Simulation summary

A neutral O interstitial in LaCr2Si2C (P4/mmm) (24-atom cell) was studied in r2SCAN meta-GGA, where its spin polarisation near the Fermi level equals -6.55 % and its net spin moment of the cell equals 11.01 μB.
Within PET-OMat-S+D3(BJ) (machine-learned potential), a freestanding sheet of SbP (R3m, no. 160) (thickness 1 layer) is found to have a cleavage energy of 0.8 J/m2.
Within LAK, Ge at the N position (5-fold site) in Li₂CsH₆N₃ (Cmcm, no. 63) (site fraction 1/12) (remark: doubtful: it includes the strain energy of another functional's geometry) is found to have a substitution energy of 2.4 eV.
A neutral Al-on-Ag antisite (next to 12 Ag) in Ag7Al (C2/m) (32-atom cell, Ag-rich) was studied in r2SCAN+D3(BJ) (remark: doubtful), where its formation energy equals -0.2 eV.
Au substituting for Nb (site 2 of 2) in NbIr (Pmma) (1 in 12) was studied in HSE06 hybrid DFT, where its substitution energy equals 1.3 eV.
W substituting for Ba in Ba2BiTaO6 (R-3) (1 in 6) was studied in vdW-DF-cx, where its net spin moment of the cell equals 2.001 μB and its largest spin moment on one atom equals 1.469 μB.
Pd₉Ca₂Sb₄ (P-3m1, no. 164) was studied in OFR2 (remark: doubtful: it includes the strain energy of another functional's geometry), where its formation energy equals -0.5 eV/atom.
Within vdW-DF-cx, Zr₄Te₅S₃ (Cm, no. 8) is found to have a density of states within about 0.4 eV of the Fermi level of 0.250 states/eV per atom.